DFT results

ScZrNiPt (F-43m) by r2SCAN → position of the reflectivity dip 420 nm, R at the reflectance dip 35 %